Q: What does DFT-r2SCAN give for BaRh₂Sn [Pmmn]?
A: The field gradient Vzz (Ba) is -11.8 ×10²¹ V/m², the field gradient's asymmetry (Ba) is 0.44, the quadrupole coupling size (Ba) is 67.3 MHz, the highest NQR line (Ba) is 34.7 MHz, the field gradient Vzz (Rh) is 3.83 ×10²¹ V/m² and the field gradient's asymmetry (Rh) is 0.53.

Q: What does DFT-r2SCAN give for RhPd₁₄Sb [Amm2]?
A: The field gradient Vzz (Rh) is 2.06 ×10²¹ V/m², the field gradient's asymmetry (Rh) is 0.46, the field gradient Vzz (Sb) is 2.85 ×10²¹ V/m², the field gradient's asymmetry (Sb) is 0.97, the quadrupole coupling size (Sb) is 37.4 MHz and the highest NQR line (Sb) is 9.93 MHz.

Task: estimate the DFT-r2SCAN result for Pu2Rh3Si [R-3m].
Answer: field gradient Vzz (Rh) 8.60 ×10²¹ V/m², field gradient's asymmetry (Rh) 0.94, field gradient Vzz (Si) -2.24 ×10²¹ V/m² and field gradient's asymmetry (Si) 0.30

Q: What does r²SCAN+rVV10 give for Ba₂MgPd₂Al [Ibam]?
A: The field gradient Vzz (Ba) is 2.89 ×10²¹ V/m², the field gradient's asymmetry (Ba) is 0.22, the quadrupole coupling size (Ba) is 16.5 MHz, the highest NQR line (Ba) is 8.30 MHz, the field gradient Vzz (Mg) is -0.37 ×10²¹ V/m² and the field gradient's asymmetry (Mg) is 0.06.

Q: What does r²SCAN+rVV10 give for BaTb2Te4 [Pnma]?
A: The field gradient Vzz (Ba) is 1.01 ×10²¹ V/m², the field gradient's asymmetry (Ba) is 0.66, the quadrupole coupling size (Ba) is 5.77 MHz and the highest NQR line (Ba) is 3.09 MHz.

Q: What does DFT-r2SCAN give for CaOs2P2 [I4/mmm]?
A: The field gradient Vzz (Ca) is -2.01 ×10²¹ V/m², the field gradient's asymmetry (Ca) is 0.00, the quadrupole coupling size (Ca) is 1.98 MHz, the highest NQR line (Ca) is 0.425 MHz, the field gradient Vzz (P) is 3.21 ×10²¹ V/m² and the field gradient's asymmetry (P) is 0.00.

Q: What does DFT-r2SCAN give for Sr4ZnGa2 [I4/mmm]?
A: The field gradient Vzz (Sr) is 5.05 ×10²¹ V/m², the field gradient's asymmetry (Sr) is 0.34, the quadrupole coupling size (Sr) is 37.2 MHz, the highest NQR line (Sr) is 6.14 MHz, the field gradient Vzz (Zn) is -2.28 ×10²¹ V/m² and the field gradient's asymmetry (Zn) is 0.00.

Q: What does DFT-r2SCAN give for Y₅As₄S [I4/m]?
A: The field gradient Vzz (As) is -0.80 ×10²¹ V/m², the field gradient's asymmetry (As) is 0.36, the quadrupole coupling size (As) is 6.00 MHz, the highest NQR line (As) is 3.06 MHz, the field gradient Vzz (S) is 0.11 ×10²¹ V/m² and the field gradient's asymmetry (S) is 0.00.

Task: estimate the DFT-r2SCAN result for YAlB₄ [Pbam].
Answer: field gradient Vzz (Y) -1.17 ×10²¹ V/m², field gradient's asymmetry (Y) 0.70, field gradient Vzz (Al) 0.84 ×10²¹ V/m², field gradient's asymmetry (Al) 0.06, quadrupole coupling size (Al) 2.99 MHz and highest NQR line (Al) 0.895 MHz

Task: estimate the r²SCAN+U+rVV10 result for TlBaMnBr₅ [C2/c].
Answer: field gradient Vzz (Tl) 14.2 ×10²¹ V/m², field gradient's asymmetry (Tl) 0.45, field gradient Vzz (Ba) -8.97 ×10²¹ V/m², field gradient's asymmetry (Ba) 0.38, quadrupole coupling size (Ba) 51.2 MHz and highest NQR line (Ba) 26.2 MHz

Q: What does DFT-r2SCAN give for UNF [P4/nmm]?
A: The field gradient Vzz (N) is 0.148 ×10²¹ V/m², the field gradient's asymmetry (N) is 0.00, the quadrupole coupling size (N) is 0.073 MHz, the highest NQR line (N) is 0.055 MHz, the field gradient Vzz (F) is 1.03 ×10²¹ V/m² and the field gradient's asymmetry (F) is 0.00.

Q: What does r²SCAN+rVV10 give for C₁₄H₁₂N₂O₁₀Zn [P2₁/c]?
A: The field gradient Vzz (N) is -7.49 ×10²¹ V/m², the field gradient's asymmetry (N) is 0.16, the quadrupole coupling size (N) is 3.70 MHz, the highest NQR line (N) is 2.92 MHz, the field gradient Vzz (Zn) is -7.03 ×10²¹ V/m² and the field gradient's asymmetry (Zn) is 0.39.

Task: estimate the DFT-r2SCAN result for Sr₃In₉Al₂ [Immm].
Answer: field gradient Vzz (Al) 1.20 ×10²¹ V/m², field gradient's asymmetry (Al) 0.53, quadrupole coupling size (Al) 4.25 MHz and highest NQR line (Al) 1.21 MHz

Task: estimate the r²SCAN+rVV10 result for MnMo₂Se₄S₂ [Cc].
Answer: field gradient Vzz (Mn) 2.21 ×10²¹ V/m², field gradient's asymmetry (Mn) 0.40, quadrupole coupling size (Mn) 17.6 MHz and highest NQR line (Mn) 5.13 MHz

Task: estimate the r²SCAN+rVV10 result for GaZr4S8 [R-3m].
Answer: field gradient Vzz (Ga) -0.23 ×10²¹ V/m², field gradient's asymmetry (Ga) 0.00, quadrupole coupling size (Ga) 0.932 MHz and highest NQR line (Ga) 0.466 MHz

Task: estimate the r²SCAN+rVV10 result for Tl₂GeCl₂F₄ [C2/m].
Answer: field gradient Vzz (Cl) 14.4 ×10²¹ V/m², field gradient's asymmetry (Cl) 0.11, quadrupole coupling size (Cl) 28.4 MHz, highest NQR line (Cl) 14.2 MHz, field gradient Vzz (F) 14.7 ×10²¹ V/m² and field gradient's asymmetry (F) 0.12

Task: estimate the DFT-r2SCAN result for Na₂PaIrO₆ [C2/m].
Answer: field gradient Vzz (Na) -0.55 ×10²¹ V/m², field gradient's asymmetry (Na) 0.12, quadrupole coupling size (Na) 1.40 MHz and highest NQR line (Na) 0.699 MHz

Task: estimate the r²SCAN+rVV10 result for RbNaPdSb₂ [Cmcm].
Answer: field gradient Vzz (Rb) 4.02 ×10²¹ V/m², field gradient's asymmetry (Rb) 0.70, quadrupole coupling size (Rb) 13.0 MHz, highest NQR line (Rb) 7.00 MHz, field gradient Vzz (Na) 0.58 ×10²¹ V/m² and field gradient's asymmetry (Na) 0.38

Q: What does DFT-r2SCAN give for LaRhCuSn₂ [P2₁/m]?
A: The field gradient Vzz (La) is 7.35 ×10²¹ V/m², the field gradient's asymmetry (La) is 0.01, the quadrupole coupling size (La) is 36.6 MHz, the highest NQR line (La) is 7.84 MHz, the field gradient Vzz (Rh) is -0.97 ×10²¹ V/m² and the field gradient's asymmetry (Rh) is 0.37.

Task: estimate the DFT-r2SCAN result for YNi₄Pt₈ [I4/mmm].
Answer: field gradient Vzz (Y) 1.71 ×10²¹ V/m², field gradient's asymmetry (Y) 0.00, field gradient Vzz (Ni) -4.01 ×10²¹ V/m², field gradient's asymmetry (Ni) 0.14, quadrupole coupling size (Ni) 15.7 MHz and highest NQR line (Ni) 7.87 MHz

Task: estimate the DFT-r2SCAN result for BaCa2Ti2O7 [I4/mmm].
Answer: field gradient Vzz (Ba) 5.88 ×10²¹ V/m², field gradient's asymmetry (Ba) 0.00, quadrupole coupling size (Ba) 33.6 MHz, highest NQR line (Ba) 16.8 MHz, field gradient Vzz (Ca) -3.85 ×10²¹ V/m² and field gradient's asymmetry (Ca) 0.00

Q: What does DFT-r2SCAN give for Gd₃Pd₂ [P2₁/c]?
A: The field gradient Vzz (Pd) is -8.40 ×10²¹ V/m², the field gradient's asymmetry (Pd) is 0.39, the quadrupole coupling size (Pd) is 134 MHz and the highest NQR line (Pd) is 39.1 MHz.

Task: estimate the DFT-r2SCAN result for CaYb(CN₂)Cl₂ [Cm].
Answer: field gradient Vzz (C) -4.20 ×10²¹ V/m² and field gradient's asymmetry (C) 0.05

Task: estimate the DFT-r2SCAN result for ordered ScHf₀.₅Zr₀.₅P₂ [P2/m].
Answer: field gradient Vzz (Hf) -2.58 ×10²¹ V/m², field gradient's asymmetry (Hf) 0.17, quadrupole coupling size (Hf) 210 MHz, highest NQR line (Hf) 44.9 MHz, field gradient Vzz (Zr) -1.06 ×10²¹ V/m² and field gradient's asymmetry (Zr) 0.19

Task: estimate the r²SCAN+rVV10 result for Tl₂OsBr₄F₂ [C2/m].
Answer: field gradient Vzz (Tl) -4.95 ×10²¹ V/m², field gradient's asymmetry (Tl) 0.45, field gradient Vzz (Br) 35.1 ×10²¹ V/m², field gradient's asymmetry (Br) 0.08, quadrupole coupling size (Br) 262 MHz and highest NQR line (Br) 131 MHz

Task: estimate the DFT-r2SCAN result for Sc5Mg2Rh2Pd [P4/mbm].
Answer: field gradient Vzz (Mg) -0.51 ×10²¹ V/m², field gradient's asymmetry (Mg) 0.02, quadrupole coupling size (Mg) 2.48 MHz, highest NQR line (Mg) 0.743 MHz, field gradient Vzz (Rh) -7.31 ×10²¹ V/m² and field gradient's asymmetry (Rh) 0.70

Q: What does r²SCAN+rVV10 give for PdAu₂Bi₄ [C2/m]?
A: The field gradient Vzz (Pd) is -4.73 ×10²¹ V/m², the field gradient's asymmetry (Pd) is 0.42, the quadrupole coupling size (Pd) is 75.4 MHz and the highest NQR line (Pd) is 21.9 MHz.

Q: What does DFT-r2SCAN give for Ni₁₅ZnSn₄ [P4/mmm]?
A: The field gradient Vzz (Zn) is 0.99 ×10²¹ V/m², the field gradient's asymmetry (Zn) is 0.00, the quadrupole coupling size (Zn) is 2.92 MHz and the highest NQR line (Zn) is 0.875 MHz.

Task: estimate the DFT-r2SCAN result for ScTi₂Al₅ [I4/mmm].
Answer: field gradient Vzz (Sc) 0.38 ×10²¹ V/m², field gradient's asymmetry (Sc) 0.00, quadrupole coupling size (Sc) 2.05 MHz, highest NQR line (Sc) 0.439 MHz, field gradient Vzz (Ti) 2.12 ×10²¹ V/m² and field gradient's asymmetry (Ti) 0.00

Task: estimate the DFT-r2SCAN result for MgIn₃Sn₃ [R3̄].
Answer: field gradient Vzz (Mg) 0.03 ×10²¹ V/m², field gradient Vzz (In) -2.29 ×10²¹ V/m², field gradient's asymmetry (In) 0.92, quadrupole coupling size (In) 42.8 MHz, highest NQR line (In) 6.61 MHz and field gradient Vzz (Sn) -3.87 ×10²¹ V/m²

Q: What does DFT-r2SCAN give for Zr₃FeIr₂ [Cmmm]?
A: The field gradient Vzz (Fe) is 0.83 ×10²¹ V/m² and the field gradient's asymmetry (Fe) is 0.04.

Q: What does DFT-r2SCAN give for BaSr₃Ag [P2₁/m]?
A: The field gradient Vzz (Ba) is -2.83 ×10²¹ V/m², the field gradient's asymmetry (Ba) is 0.19, the quadrupole coupling size (Ba) is 16.2 MHz, the highest NQR line (Ba) is 8.13 MHz, the field gradient Vzz (Ag) is -5.19 ×10²¹ V/m² and the field gradient's asymmetry (Ag) is 0.80.